Relaxed structures from a DFT study of the reaction AlH(CH3)2* → Al(CH3)2* + H* on Al-terminated Al3Ti(110) precovered with 3.6 N(CH3)2 per nm²

They can include metastable forms and reference structures, such as a clean host or a free molecule. Learned potentials proposed many of the starting structures, and made any amorphous part.

A slab (Al66C10H30N5Ti18), relaxed in rev-vdW-DF2 with the first 48 atoms held:
129
Lattice="10.842 0 0 -2.7105 12.9145 0 0 0 25" pbc="T T F"
Al 1.355 2.152 6
Al 4.066 2.152 6
Al 6.776 2.152 6
Al 9.487 2.152 6
Al -1.355 6.457 6
Al 1.355 6.457 6
Al 4.066 6.457 6
Al 6.776 6.457 6
Al -1.355 10.762 6
Al 1.355 10.762 6
Al 4.066 10.762 6
Al 6.776 10.762 6
Al 0 0 7.355
Ti 2.711 0 7.355
Al 5.421 0 7.355
Ti 8.132 0 7.355
Ti 0 4.305 7.355
Al 2.71 4.305 7.355
Ti 5.421 4.305 7.355
Al 8.132 4.305 7.355
Al 0 8.61 7.355
Ti 2.711 8.61 7.355
Al 5.421 8.61 7.355
Ti 8.131 8.61 7.355
Al 1.355 2.152 8.71
Al 4.066 2.152 8.71
Al 6.776 2.152 8.71
Al 9.487 2.152 8.71
Al -1.355 6.457 8.71
Al 1.355 6.457 8.71
Al 4.066 6.457 8.71
Al 6.776 6.457 8.71
Al -1.355 10.762 8.71
Al 1.355 10.762 8.71
Al 4.066 10.762 8.71
Al 6.776 10.762 8.71
Ti 0 0 10.066
Al 2.711 0 10.066
Ti 5.421 0 10.066
Al 8.132 0 10.066
Al 0 4.305 10.066
Ti 2.71 4.305 10.066
Al 5.421 4.305 10.066
Ti 8.132 4.305 10.066
Ti 0 8.61 10.066
Al 2.711 8.61 10.066
Ti 5.421 8.61 10.066
Al 8.131 8.61 10.066
Al 1.333 2.147 11.371
Al 6.782 2.161 11.391
Al 9.464 2.157 11.421
Al -1.338 6.469 11.433
Al 1.36 6.463 11.424
Al 4.086 6.47 11.427
Al 6.782 6.47 11.438
Al -1.351 10.757 11.365
Al 1.353 10.769 11.399
Al 4.061 10.768 11.36
Al 4.053 2.153 11.455
Al 6.782 10.759 11.453
Ti 0.013 4.281 12.717
Ti 5.434 4.277 12.723
Ti 2.716 8.635 12.746
Ti -0.021 12.896 12.749
Ti 5.402 12.85 12.726
Al 0.014 8.619 12.85
Ti 8.153 8.627 12.755
Al 8.143 4.349 12.921
Al 5.436 8.646 12.874
Al 5.411 0.062 12.997
Al 8.089 12.867 13.009
Al 2.732 4.275 13.063
Al 1.333 2.137 13.983
Al -1.332 10.749 13.977
Al 1.35 10.776 14.046
Al 4.032 10.759 13.978
Al 6.784 2.209 14.076
Al 9.522 2.194 14.099
Al 1.389 6.547 14.128
Al 4.038 6.505 14.111
Al -1.351 6.53 14.164
Al 6.807 6.556 14.162
Al 4.062 2.122 14.323
Al 6.785 10.726 14.416
N 8.15 2.192 15.556
N 5.383 6.516 15.587
N 0.051 6.594 15.622
H 8.132 0.078 15.664
H 5.374 4.394 15.833
H -0.004 8.707 15.842
H 0.124 4.488 15.909
H 5.372 8.616 15.874
H 8.146 4.278 15.959
H 5.117 0.178 16.229
N 4.002 1.966 16.182
C 8.189 0.943 16.34
N 6.812 10.665 16.277
C 5.323 5.311 16.439
H -1.984 10.147 16.398
C 8.156 3.321 16.502
H 2.751 3.638 16.46
C 0.148 5.413 16.506
C 5.322 7.697 16.467
C 0.061 7.806 16.467
H 4.761 11.067 16.617
C 4.41 0.75 16.852
H 9.133 0.869 16.912
H 7.343 0.901 17.048
C 3.056 2.714 16.979
H 4.38 5.298 17.013
H 3.549 0.079 17.074
H 9.058 3.282 17.138
H 1.092 5.437 17.081
H 4.383 7.695 17.052
H 0.993 7.859 17.058
C 7.996 10.358 17.053
H 2.128 2.134 17.196
H 7.27 3.271 17.158
H 6.159 5.314 17.16
H -0.689 5.4 17.226
H 6.173 7.695 17.173
H -0.797 7.798 17.163
C 5.692 10.859 17.172
H 7.848 9.463 17.698
H 8.282 11.197 17.723
H 4.906 0.968 17.822
H 5.506 9.961 17.798
H 5.863 11.696 17.881
H 3.486 3.001 17.963
